Computed values

formula & system & functional & density of states within about 0.2 eV of the Fermi energy [states/eV per atom] \\
\hline
(1 0 0)-oriented MnP-type nickel monosilicide surface & 10.3 Å thin film & GGA-PBEsol & 0.387 \\